Calculated properties

At the PET-MAD-S 1.6 (machine-learned potential) level, ZnMgGeSe$_{4}$ [I-4] shows an elastic constant C$_{44}$ of 28.82 GPa, a Poisson's ratio (Voigt–Reuss–Hill average) of 0.277, an aggregate compressional wave velocity V$_{P}$ of 3.660 km/s, a S-wave velocity of the polycrystalline material of 2.031 km/s and a Debye temperature Θ$_{D}$ from the average sound velocity of 227.3 K.
At the HISS level, Sn4Ge3Si3 [Imm2] (remark: doubtful) shows a calculated lowest direct band-gap energy E$_{dir}$ of 0.500 eV.
According to DFT (LDA), 2H-VSe$_{2}$ has a magnetic moment per atom of 0.16 μ_B/atom.
At the DFT (PBEsol) level, CsLiMgTe2 [C2/m] shows a volume per atom of 33.8 Å3/atom.